Calculated properties

NaLiMnSe₃ (P2₁/m)
functional: r2SCAN
manganese site moment: 3.39 μB

CrNi₆Rh₂ (C2/m)
functional: r2SCAN
chromium site moment: -2.71 μB
rhodium site moment: 0.60 μB

YBi2MnO6 (P1)
functional: r2SCAN+U
manganese site moment: 3.34 μB

NiCrTiS₄ (Imma)
functional: r2SCAN
nickel site moment: -0.91 μB
chromium site moment: 2.70 μB
titanium site moment: 0.19 μB